First-principles data

Rb2Au6P2IBr (P3m1), 1 + 1 superlattice
functional: AM05
c12: 16.20 GPa
c13: 8.36 GPa
c33: 7.13 GPa

palladium platinum silicide (PdPtSi2) (P21/m), superlattice period 1 + 1
functional: rSCAN
remark: doubtful: it includes the strain energy of another functional's geometry
heat of formation: -0.59 eV/atom

HfZrGeSiS2 (P-4m2), 2 + 2 superlattice
functional: DFT-PBEsol
heat of formation: -1.26 eV/atom

SnHfGeSiO8 (Cmmm), superlattice period 2 + 2
functional: DFT-r2SCAN
average distance d_avg from Hf to the 6 nearest atoms: 2.050 Å

europium strontium silver arsenide (EuSrAg2As2) (P-3m1)
functional: PET-OMat-S (machine-learned potential)
heat of formation: -0.79 eV/atom

GaInO3 II
functional: DFT (LDA)
me*: 0.21 mₑ

GeSSe, freestanding sheet
functional: PBEsol+D3
remark: doubtful
IP: 5.73 eV

MoTe2, sheet, two layers, parallel, Te over Te
functional: DFT (LDA)
adhesion energy between the two layers: 0.079 J m-2

SnCs2GeI4Br2 (Pmmm), superlattice period 1 + 1
functional: HSE06@PBE
calculated energy band gap: 1.45 eV

barium strontium oxide (BaSrO4) (Pmmn), superlattice period 2 + 2
functional: DFT-r2SCAN
mass per unit volume: 5.245 g cm⁻³
avg. NN distance rNN: 1.867 Å
unit cell dimension a: 3.656 Å
b: 6.787 Å
c-axis lattice parameter: 7.373 Å
average distance d_avg from Ba to the 10 nearest atoms: 2.753 Å

TiTa2VC2 (Pm)
functional: SCAN
remark: doubtful: it includes the strain energy of another functional's geometry
heat of formation: -0.63 eV/atom

Ga2SbAs (P-4m2), superlattice period 2 + 2
functional: PET-OMAD-S (machine-learned potential)
cell volume per atom: 25.5 Å³ per atom